[PBEsol] PtPdSi2 in P21/m: average volume per atom = 15 Å^3/atom
[HSE06] RbCl in R3m, Rb-site Sr (site 1 of 2), 1 in 14: computed max. energy gap near EF = 5.653 eV, total spin magnetic moment of the cell = 1 Bohr magnetons, maximum local spin moment = 0.011 Bohr magnetons; vs lab value: undoped RbCl (rock salt, Fm-3m): band gap 8.5 eV (mostly low-temperature values)
[r2SCAN] Ti4GeN2 in Cmcm, Ge-site Sn, 1 in 6: ΔE_sub = 1.6 eV
[MS1] SrLaPt2P2 in P-3m1, neutral Sr-on-La antisite defect, 24-atom cell: density of states within about 0.4 eV of the Fermi energy = 0.375 states/eV per atom
[HSE06] Mg2GeSi2O8 in C2/m: computed Eg = 5.3 eV
[PBEsol] Sc3Ir3Ge2Si in P31m, neutral Ge vacancy, 27-atom cell: density of states within about 0.4 eV of the Fermi energy = 0.473 states/eV per atom
[r2SCAN] (111)-oriented Sc6Si2C surface in Fm-3m, 10.0 Å film: average nearest-neighbour interatomic distance = 2.372 angstrom, z_max − z_min of the slab's atomic positions = 7.744 angstrom, minimum nearest-neighbour distance = 2.171 angstrom
[BEEF-vdW] (11-20)-oriented HfTiInN surface in P-3m1, 7.9 Å film (remark: doubtful: it includes the strain energy of another functional's geometry): surface formation energy = 1.8 J m-2
[r²SCAN+SOC] Ca2Pd2Cu in Immm, neutral Pd vacancy, 30-atom cell: density of states within about 0.4 eV of the Fermi energy = 0.357 states/eV per atom
[HSE06+D3] InGeTe3 in R-3, sheet, 2 layers: cleavage energy Ecl = 0.2 J m-2
[PBEsol] (11-20)-oriented Ag3Al surface in R-3m, 5.8 Å film: surface formation energy = 1.1 J m-2
[rVV10] HBiSe2O6 in Cmc21, Bi-site Ge, 1 in 4 (remark: doubtful): total spin magnetic moment of the cell = 0.500 Bohr magnetons, maximum local spin moment = 0.085 Bohr magnetons
[PET-OMat-S (machine-learned potential)] (110)-oriented NiCu3 surface in P4/mmm, 8.8 Å film: surface formation energy = 1.8 J m-2
[PBEsol] (010)-oriented K3BiO4 surface in P-1, 12.3 Å film: average nearest-neighbour interatomic distance = 2.242 angstrom, z_max − z_min of the slab's atomic positions = 11.28 angstrom, minimum nearest-neighbour distance = 2.004 angstrom
[rev-vdW-DF2] Pt2Al3 in P-3m1, Pt-site Zr, 1 in 18: density of states within about 0.4 eV of the Fermi energy = 0.262 states/eV per atom
[mTASK] (010)-oriented ZrSb surface in Cmcm, 5.2 Å film: vacuum work function = 4.2 eV
[r2SCAN] Rh2Ni5Al7 in P2/m, neutral Al-on-Ni antisite (site 2 of 3), 28-atom cell, from the pure elements: formation enthalpy = 1.5 eV
[HSE06] HfPt9Sn2 in P4/mmm, neutral Hf-on-Pt antisite (site 2 of 4), 24-atom cell, from the pure elements (remark: doubtful: it includes the strain energy of another functional's geometry): formation enthalpy = -0.8 eV
[HISS] Au3Ag5 in I-4m2, (100) surface, 6.1 Å film (remark: doubtful: it includes the strain energy of another functional's geometry): surface formation energy = 1.0 J m-2
[r²SCAN+D3(BJ)] (100)-oriented TiTaCu surface in P4/nmm, 4.8 Å film: surface formation energy = 2.7 J m-2
[r2SCAN] ordered Sc0.5Al0.25In0.25N in Pm: bulk modulus = 155 GPa
[PBEsol] ordered Sr2Mg0.5Zn0.5Sb2 in Cm: vL (polycrystal) = 3.571 km s⁻¹, shear sound speed (polycrystalline) = 2.033 km s⁻¹, Debye temperature ΘD from the average sound velocity = 211.6 K
[MS-B86bl] (110)-oriented AuCuIn surface in I4mm, 9.6 Å film (remark: doubtful): density of states within about 0.2 eV of the Fermi energy = 0.309 states/eV per atom
[r2SCAN] Mn5Ge, slab model of the (100) surface, about 7 Å thick: net magnetization = 2.3 μB/atom